Formula & Space group & System & Theory & Remark & Result \\
\hline
(10$\bar{1}$3)[1$\bar{2}$10] symmetric tilt grain boundary of hcp Ru & - & - & r2SCAN meta-GGA & - & shortest Ru-Ru distance 2.51 Å \\
Si dangling orbital (•Si≡Ge2Si) in the near-interface region of HfO$_{2}$/SiO$_{2}$ on (001)-oriented Si$_{0.75}$Ge$_{0.25}$ strained to the Si lattice & - & 0.6 Å into the Si0.75Ge0.25 from interface 4, the lower (001) face of Si0.75Ge0.25 against SiO2, total charge 0, reaction: Si• + HCl → Si-Cl + H & r2SCAN meta-GGA & one path at one site in one model; the released atom ends up bonded, not free; not checked against measurements & reaction energy (final less initial state) -0.44 eV \\
O vacancy occupied by a single H atom in amorphous In-Ga-Zn-O (In:Ga:Zn = 1:1:2) & - & mean over 3 sites with 2 Ga + 1 Zn around the site & HSE06 hybrid DFT & a learned potential made the glass; not checked against measurements; the RPA puts such levels lower in energy; some of its traps are shallow in r2SCAN, and may ionise in a larger cell & transition level below conduction band (+1/-1, after any downhill hop at each charge) -0.59 eV \\
SiI$_{2}$N(CH$_{3}$)$_{2}$/t-MoSi$_{2}$(112) (Si-terminated) & - & - & RPBE//rev-vdW-DF2 & the same calculation in rev-vdW-DF2 missed its lab check & formation energy (against CH4(g), NH3(g), SiH4(g), HI(g) and H2(g)) 0.35 eV \\
loss of one Cl atom from adsorbed AlHCl$_{2}$ to the Rh(111) surface, leaving AlHCl* and Cl* & - & - & RPBE//rev-vdW-DF2 & this method puts whole depositions too far uphill; a bond is so stretched that an adsorbate may be little more than its pieces & reaction energy (each species adsorbed separately) -0.04 eV \\
MoO$_{2}$(HBr)NBr adsorbate on the mixed molybdenum/nitrogen termination of beta-Mo$_{2}$N(001) & - & - & RPBE//rev-vdW-DF2 & the same calculation in rev-vdW-DF2 missed its lab check & formation energy (against Mo(s), HBr(g), NH3(g), H2O(g) and H2(g)) -2.43 eV \\
a-SiO$_{2}$ with a surface OH coverage of 4.1 per nm² & - & reaction O-H* + HfCp(NMe2)3 → O-Hf(C5H5)(NMe2)2* + HNMe2 (HfCp(NMe2)3 = (cyclopentadienyl)tris(dimethylamido)hafnium) at a full inhibitor layer of trimethoxy(phenyl)silane (bound by SiPh(OMe)3 + H* → SiC8H11O2* + CH4O; 2.1 per nm²), 1.45 nm² cell & HSE06-D3(BJ)//r2SCAN+rVV10 & not checked against measurements; an unconfirmed saddle; one patch of a glass that a learned potential made; the slab has a lower form & transition-state energy (relative to the separated reactants) 0.37 eV; activation barrier (from the adsorbed state) 1.17 eV; shift of the transition-state energy by the inhibitor (inhibited less uninhibited surface, each at its best site) 2.03 eV \\
a-InGaZnO$_{4}$ (cooling rate 270 K/ps) & - & In atom (bonded to 5 O; to 6 O without the defect; 2.37 Å from the defect) at an O vacancy (charge +2; the missing O was bonded to 1 In, 1 Ga and 2 Zn; nearest metals In at 2.4 Å, Zn at 2.4 Å, Ga at 2.6 Å, Zn at 3.0 Å and Zn at 3.2 Å) & HSE06 on r2SCAN geometries & such values missed their lab check, which had only other elements; a learned potential made the glass & quadrupole coupling C_Q of ¹¹⁵In 344 MHz \\
single N-for-O substitution in an amorphous oxide with cation composition In:Ga:Zn = 2:1:2 & - & at an O site originally bonded to Zn at 2.03 Å, Zn at 2.08 Å, In at 2.11 Å, In at 2.25 Å, Fermi level at the conduction band minimum, against ½N2 and ½O2 & r2SCAN meta-GGA & a learned potential made the glass; not checked against measurements, and a related check on crystals missed; one site in one model & formation energy (charge -1) 4.15 eV \\
HF-induced aluminum–nitrogen bond cleavage in [Al(OH)$_{3}$–NH$_{2}$]⁻(aq) (a molecular model of AlN under basic conditions) & - & 3 further explicit waters, etchant at 1 mol/L, a path on which the metal first binds the new group & PBE0-D3(BJ)/SMD//B3LYP-D4 & this method missed its lab check; includes the metal's uptake of water; the metal may hold too few waters & Gibbs energy of the reactant complex relative to the separated reactants (25 °C) -68.0 kJ/mol; Gibbs energy of the first transition state relative to the separated reactants (Al-F forms, 25 °C) -58.8 kJ/mol; Gibbs energy of the intermediate relative to the separated reactants (with the bond whole and a new group other than water on the metal, 25 °C) -102.9 kJ/mol; Gibbs energy of the second transition state relative to the separated reactants (Al-N breaks, 25 °C) -91.9 kJ/mol; Gibbs energy of the product complex relative to the separated reactants (25 °C) -105.6 kJ/mol \\
GaN (gallium(III) nitride) & - & substitutional silver on the gallium site (Ag$_{\mathrm{Ga}}$), charge -2, no free-carrier scattering, averaged over directions & HSE06 (partly with r2SCAN force constants) + T-matrix and Boltzmann transport & the same calculation in r2SCAN missed its lab check on dopants that give free carriers; the defect's scattering is probably a little low & lattice thermal conductivity at 300 K (1e17 defects/cm³) 237 W/(m K); lattice thermal conductivity at 300 K (1e18 defects/cm³) 228 W/(m K); lattice thermal conductivity at 300 K (1e19 defects/cm³) 187 W/(m K); lattice thermal conductivity at 300 K (1e20 defects/cm³) 96.0 W/(m K); lattice thermal conductivity at 300 K (1e21 defects/cm³) 35.1 W/(m K) \\
amorphous mixed oxide of indium, gallium and zinc in the atomic proportions 4:2:3 & - & O atom (bonded to 2 In and 1 Zn; 1.69 Å from the defect) at interstitial H (charge +1; as a hydroxyl; nearest metals Zn at 2.4 Å, In at 2.5 Å, Zn at 2.6 Å, In at 2.7 Å and Ga at 3.0 Å) & HSE06 on r2SCAN geometries & such values missed their lab check; a learned potential made the glass; the sign means little, as η is near 1 & quadrupole coupling C_Q of ¹⁷O -3.18 MHz \\
amorphous ternary oxide containing indium and zinc in a mole ratio of 1 to 1 & - & In atom (bonded to 5 O; 3.94 Å from the defect) at an O vacancy (charge 0; the missing O was bonded to 1 In and 3 Zn; nearest metals Zn at 1.4 Å, Zn at 1.8 Å, Zn at 1.9 Å, In at 2.3 Å and Zn at 3.0 Å) & r2SCAN meta-GGA & such values missed their lab check, which had only other elements; a learned potential made the glass & quadrupole coupling C_Q of ¹¹⁵In 149 MHz; field-gradient asymmetry η 0.72 \\
Mo(CO)6 on a β-Si3N4(0001) substrate with OH and NH areal densities of 6.0 and 6.0 nm⁻², respectively & - & intact molecule, surface coverage 0.67 nm^-2 & r2SCAN+rVV10 & not checked against measurements; the surface is metastable, as it has a lower form & adsorption energy (negative if bound) -0.65 eV \\
CH$_{2}$N* → HCN* + H* on the Si-terminated NiSi$_{2}$(111) surface & - & - & optB88-vdW//rev-vdW-DF2 & the same calculation in rev-vdW-DF2 missed its lab check; the barrier may be too low, as DFT didn't follow the whole path & activation barrier from the adsorbed reactant 1.26 eV \\
SiC (silicon carbide) & P6$_{3}$mc & 1/3[2$\bar{1}$$\bar{1}$0](0001) slip, 4H polytype, in the shuffle set, with 2×10²⁰ free holes per cm³ & r2SCAN meta-GGA & not checked against measurements & unstable stacking fault energy (relaxed only along the normal) 4271 mJ/m²; fraction of the slip at the energy's maximum (relaxed only along the normal) 0.5; greatest restoring stress (relaxed only along the normal) 44.85 GPa \\
reaction Mo((CH3)3CN)2(N(CH3)2)2(g) + 6 H2(g) → Mo(s) + 2 CH3NCH2(g) + N2(g) + 8 CH4(g) & - & - & ωB97M-V with measured sublimation enthalpies & this method missed its lab check & reaction enthalpy at 298 K -4.41 eV \\
Si (silicon) & - & substitutional cobalt atom (Co$_{\mathrm{Si}}$), charge 0, spin 1/2, about C3v symmetry, nucleus: Si with 4 Si at 2.36 to 2.38 Å, 5.92 Å from the atom with the most spin, mean of 6 alike & HSE06 hybrid DFT & not fully relaxed; may be spin-contaminated & net spin on the atom (in its Voronoi cell) -0.019 electrons; net s spin on the atom (in its PAW sphere) -0.001 electrons; net p spin on the atom (in its PAW sphere) -0.009 electrons; net d spin on the atom (in its PAW sphere) -0.001 electrons \\
an O vacancy with added H near the interface of amorphous HfO2 on amorphous In3GaZn2O8 & - & 0.5 Å into the amorphous In3GaZn2O8 from interface 1 & r2SCAN meta-GGA & one site in one model; a lower structure may be missing; the passivant doesn't stay bonded at the defect; not checked against measurements & passivation reaction energy (negative if exothermic) exchanging atoms with H2 molecules (Fermi level at mid-gap of amorphous In3GaZn2O8) -0.89 eV \\
the aqueous cleavage of the Ge-Si bond of Ge(SiH3)2(OH)-SiH3 (a cluster model of SiGe) by F⁻ & - & 3 further explicit waters, etchant at 1 mol/L, associative path & LC-ωPBE-D3(BJ)/SMD//B3LYP-D4 & this method missed its lab check; ωB97M-V's barriers for Ge and SiGe are far above those from measured etch rates & Gibbs energy barrier at 25 °C (largest rise from the reactants or any minimum reached first) 160.3 kJ/mol; log10 of the Eyring rate per bond in s⁻¹ (25 °C, 1 mol/L of etchant) -15.3 \\
clean Ge(001)-2×1, with its top layer of As & - & reaction 2 As (top layer) → As2(g) + a dimer vacancy (desorption of a group V dimer) at the two atoms of one dimer (bare As and bare As), 2.56 nm² cell & RPBE//r2SCAN+rVV10 & not checked against measurements; for the first to leave a perfect terrace & reaction energy (to the separated products) 3.93 eV \\
OH⁻ attack on Si(OH)$_{3}$-Cl in water leading to Si–Cl cleavage & - & 3 further explicit waters, etchant at 1 mol/L, direct path with no adduct & ωB97M-V/SMD//B3LYP-D4 & this method missed its lab check & electronic energy of the reactant complex relative to the separated reactants -103.4 kJ/mol; electronic energy of the transition state relative to the separated reactants (Si-O forms, Si-Cl breaks and 2 H transfers) -58.0 kJ/mol; electronic energy of the product complex relative to the separated reactants -196.4 kJ/mol \\
amorphous In-Ga-Zn oxide (In:Ga:Zn = 5:1:6) & - & O atom (bonded to 2 In and 2 Zn; 3.49 Å from the defect) at an O vacancy (charge +2; the missing O was bonded to 3 In; nearest metals In at 2.3 Å, In at 2.5 Å, In at 3.0 Å, In at 3.2 Å and In at 3.3 Å) & r2SCAN meta-GGA & such values missed their lab check; a learned potential made the glass; includes a lasting rearrangement of the glass & quadrupole coupling C_Q of ¹⁷O -1.67 MHz; field-gradient asymmetry η 0.54 \\
HfSiO$_{4}$ (hafnium orthosilicate) & I4$_{1}$/amd & silicon antisite on the hafnium site (Si$_{\mathrm{Hf}}$), charge +2, spin 1, about C1 symmetry, nucleus: O with 1 Si at 1.64 Å and 2 Hf at 2.15 to 2.23 Å, 4.46 Å from the atom with the most spin & HSE06 hybrid DFT & a lower, rearranged state exists; the sign means little, as η is near 1 & quadrupole coupling eQVzz/h of ¹⁷O 2.10 MHz; field-gradient asymmetry η 0.96 \\